Calculated properties

wolframite-type ScTaO₄ (#13), gallium substituting for tantalum (Ga_Ta), 1 of 4 replaced / DD-r2SCANH / calculated widest gap near the Fermi level 3.063 eV / calculated gap between filled and empty levels 2.932 eV / net spin moment of the cell 2 μB / largest spin moment on one atom 0.841 μB
BaNb₄O₆ (#123), tin substituting for niobium (Sn_Nb) (5-fold site), 1 of 16 replaced / DFT (r2SCAN) / density of states within about 0.4 eV of the Fermi level 0.199 states/eV per atom
PdNi₅Se₈ (#119) / optB86b-vdW / density of states within about 0.4 eV of the Fermi level 0.613 states/eV per atom
Ge₅S₂Se₂Te (010) surface (#8), 7.8 Å thin film / rev-vdW-DF2 / electron affinity 3.9 eV
Fe₂HfF₈ (110) surface (#121), 3.5 Å thin film / DFT (PBEsol) (remark: doubtful: the cell isn't fully relaxed) / largest spin moment on one atom 3.321 μB
CrNbCN (R3m), (11-20) surface, 4.6 Å film / HSE12s / magnetic moment 0.6 μB per atom
scrutinyite-type SnO₂, sodium substituting for tin (Na_Sn), 1 of 8 replaced / r2SCAN+D3(BJ)-ATM / net spin moment of the cell 3 μB / largest spin moment on one atom 0.694 μB
BaZrWN₄ (100) surface (#11), 10.9 Å thin film / hybrid DFT (HSE06) / calculated band gap 2.4 eV
Y₇ScO₁₂ (#6) / hybrid DFT (HSE06) / formation energy -3.6 eV per atom
Sr₂PtZn₃Ge₄ (#115), neutral germanium vacancy (V_Ge) (site 1 of 3), 30-atom supercell / r2SCAN+SOC / density of states within about 0.4 eV of the Fermi level 0.323 states/eV per atom
WTi₂C₂Si (#156) / DFT (r2SCAN) / lattice constant a 3.059 Å / lattice constant c 17.68 Å
TaNb₃As₂P₂ (#5), neutral arsenic vacancy (V_As) (site 1 of 2), 32-site supercell, all Δμ = 0 relative to the elemental phases / SevenNet-l3i5 (machine-learned potential) / formation energy 3.1 eV